First-principles data

compound, symmetry, system, theory, result
Ac3KGeTe3, R3m, -, r2SCAN+rVV10, density 6.32 g/cm³; E_hull (compound itself excluded from the hull) 45 meV/atom; cohesive energy 4.56 eV per atom
Li6Zn2P, P-3m1, -, r2SCAN, total magnetic moment per atom 0.00 Bohr magnetons per atom
AlZn3CuPt9Ni2, Pmmm, -, r2SCAN, max. atomic moment 1.05 μB; saturation magnetic polarisation J_s 0.00 T; modulus of the electron spin polarization P(E_F) 0.00 %; energy change from FM to the most stable non-FM ordering -10 meV per magnetic atom
Cu4MgLi, F-43m, face: (1 0 0), "PBEsol, with faces that a learned potential relaxed and DFT didn't", "nanoparticle formation energy ΔE_f at a size of 5 nm, using slab models relaxed only with a machine-learned interatomic potential 0.048 eV per atom"